Formula & Space group & System & Functional & Remark & Result \\
\hline
(100)-oriented Pd$_{8}$Cu$_{2}$In surface & C2/m, No. 12 & 13.2-Å-thick slab & r²SCAN+rVV10 & doubtful & density of states N(E) averaged over approximately E$_{F}$ ± 0.2 eV 0.832 states/eV per atom \\
Nb$_{3}$HfV$_{2}$GeSi$_{2}$ & Amm2, No. 38 & - & PBEsol+DMFT & - & calculated energy band gap 0.00 eV \\
C15 NbCr$_{2}$ & Fd$\bar{3}$m, No. 227 & point defect Ge$_{Cr}$, 1 of 16 replaced & PBEsol & - & density of states N(E) averaged over approximately E$_{F}$ ± 0.4 eV 0.991 states/eV per atom \\
(10$\bar{1}$0)-oriented Cs$_{2}$SrMnBr$_{6}$ surface & P$\bar{3}$m1, No. 164 & 6.7-Å-thick slab & r²SCAN & - & ionization energy 5.37 eV \\
MgHfPd$_{2}$ & Fm$\bar{3}$m, No. 225 & point defect Ti$_{Hf}$, 1 of 8 replaced & HISS & - & density of states N(E) averaged over approximately E$_{F}$ ± 0.4 eV 0.486 states/eV per atom \\
IrPdGe2 & Pmn21 & (100) surface, 7.3 Å film & OFR2 & doubtful: it includes the strain energy of another functional's geometry & specific surface energy 1.64 J m-2 \\
(100)-oriented Sc$_{2}$AlN$_{3}$ surface & P2$_{1}$/m, No. 11 & 16.0-Å-thick slab & r²SCAN & - & ⟨d$_{NN}$⟩ 2.062 Å; film thickness measured between the outermost atomic centers 14.59 Å; minimum interatomic distance 1.882 Å \\
Pt$_{4}$Ni$_{5}$ & C2/m, No. 12 & - & HSE06 & doubtful: it includes the strain energy of another functional's geometry & formation energy per atom -0.26 eV/atom \\
Ga$_{4}$PAs$_{2}$Sb & P$\bar{4}$2m, No. 111 & neutral point defect P$_{As}$, cell size N$_{atoms}$ = 32 & HSE06 & - & average outward breathing displacement of the defect's nearest neighbours -0.067 Å; maximum host-atom displacement 0.067 Å \\
(100)-oriented KNaGdTaO$_{5}$ surface & P4/nmm, No. 129 & 11.3-Å-thick slab & r²SCAN & - & specific surface energy 0.83 J m-2 \\
CsAuTeSe$_{2}$ & C2/c, No. 15 & - & PET-OMat-S (machine-learned potential) & without LO-TO splitting & top zone-centre optical mode 220 1/cm \\
Y$_{2}$Au$_{2}$Sn & P4$_{2}$/mnm, No. 136 & - & r²SCAN+rVV10 & - & mean atomic volume 23.0 Å³/atom \\